Calculated properties

crystal  space group  system  method  result
InGaAl2O6  Cm  -  DFT-PBEsol  a 12.34 Å; b 3.074 Å; c 5.858 Å
orthorhombic SnSiGe2  Pmn2_1, no. 31  In_Sn, 1 of 8 replaced  DFT-PBEsol  a 4.065 Å; b 8.248 Å; c 5.856 Å; average nearest-neighbor distance at the 4-coordinate dopant site 2.602 Å; per-atom volume change ΔV/V_0 -0.221 %
rhombohedral Al6As  R-3m, no. 166  Ge_Al (next to 5 Al and 1 As), 2.08% Ge substitution  DFT (r2SCAN)  a 8.221 Å; c 17.83 Å; average nearest-neighbor distance at the 6-coordinate dopant site 2.599 Å; per-atom volume change ΔV/V_0 -0.102 %
hexagonal Si2GeC  P6_3mc, no. 186  -  DFT-PBE  a 3.471 Å; c 11.87 Å
hexagonal Be2TaVB2  P-6m2, no. 187  Mo_V, 1 of 4 replaced  DFT-PBEsol  a 3.208 Å; c 6.202 Å; average nearest-neighbor distance at the 12-coordinate dopant site 2.378 Å; per-atom volume change ΔV/V_0 1.100 %
trigonal GeSi4C  P3m1, no. 156  -  DFT (r2SCAN)  a 3.656 Å; c 9.017 Å
orthorhombic Sn2S3Se  Imm2, no. 44  I_Se, 1 of 4 replaced  DFT-PBE  a 7.531 Å; b 7.707 Å; c 10.73 Å; average nearest-neighbor distance at the 3-coordinate dopant site 3.082 Å; per-atom volume change ΔV/V_0 2.327 %
tetragonal AgCuIn4  I422, no. 97  -  DFT-PBE  a 6.844 Å; c 5.566 Å; crystallographic density D_x 8.033 g/cm³; average distance from each atom to its closest neighbor 2.881 Å; shortest interatomic distance d_min 2.783 Å